{"formula": "Ru5VSc4", "sg": "P4/mmm", "xc": "r²SCAN", "average Bader charge of Sc [e]": 1.48, "average Bader charge of V [e]": 1.14, "average Bader charge of Ru [e]": -1.41}
{"formula": "Ti4Ni3Zn", "sg": "R-3m", "xc": "r²SCAN", "main component Vzz of the EFG tensor at Zn [×10²¹ V/m²]": -1.43, "ηQ(Zn)": 0.04, "modulus of the zinc nuclear quadrupole coupling e²Qq/h [MHz]": 4.23, "highest ν_NQR(Zn) [MHz]": 1.27}